Calculated properties

Crystal  Space group  Case  Functional  Remark  Result
tetragonal NbMoSi4  P4/mmm  -  r2SCAN+SOC  -  V/N 14 Å^3/atom
orthorhombic BaCdSn  Cmcm  -  PBEsol  -  D(E) averaged from about 0.4 eV below to about 0.4 eV above EF 0.351 states/eV per atom; ω_max(Γ) of the simulation cell 154.9 cm⁻¹
rhombohedral CdGaBiTe  R3m  -  PBEsol  -  E_form -0.1 eV/atom
cubic CaZrF6  Fm-3m  ε_biax = +2.4% in the (001) plane, all other strains zero  PBEsol  -  static k value 6
orthorhombic W2Cr3Fe  Amm2  -  MS1  -  D(E) averaged from about 0.2 eV below to about 0.2 eV above EF 0.736 states/eV per atom; spin polarization ratio near the Fermi energy 19.30 %; highest spin magnetic moment among all atomic sites 1.788 Bohr magnetons
orthorhombic TiAg4Al  Cmmm  -  r2SCAN+SOC  -  E_form 0.0 eV/atom
monoclinic Pb3ZnSeTe3  Pm  cell parameters taken from Hg3ZnSeTe3  MACE-MPA-0 (machine-learned potential)  -  lowest q = 0 optical phonon frequency ν_opt (minus sign if imaginary) 13.98 cm⁻¹
trigonal CsScCdF6  P312  -  HSE06  without LO-TO splitting  ω_max(Γ) 480 cm⁻¹
rhombohedral RbZn4P2Bi  R-3m  -  PBEsol  -  V/N 23 Å^3/atom
tetragonal V2CuGa  P4/mmm  -  revTPSS  -  E_form -0.2 eV/atom
rhombohedral TiP  R3m  -  rSCAN  -  D(E) averaged from about 0.2 eV below to about 0.2 eV above EF 0.344 states/eV per atom; mean carrier speed at the Fermi energy 2.740 10⁵ m/s
orthorhombic ScZr2N  Cmmm  -  r2SCAN  -  D(E) averaged from about 0.2 eV below to about 0.2 eV above EF 0.708 states/eV per atom; mean carrier speed at the Fermi energy 3.784 10⁵ m/s; orientationally averaged unscreened plasma frequency 4.244 eV; orientation-averaged ρλ product 11.98 10⁻¹⁶ Ω m²
orthorhombic CoNiGeSi  Pmc21  -  r2SCAN+rVV10  -  V/N 12 Å^3/atom
tetragonal V2Ni4AlGa5  I4/mmm  -  PET-OMat-S (machine-learned potential)  -  V/N 13 Å^3/atom
triclinic Mg2Cd2Zn2SeS5  P1  -  r2SCAN+D3(BJ)  -  average high-frequency dielectric constant 4.941; isotropically averaged refractive index n(λ → ∞) 2.223
monoclinic Co2SbAsTe2  P21  -  HSE06  -  lowest q = 0 optical phonon frequency ν_opt (minus sign if imaginary) 102.0 cm⁻¹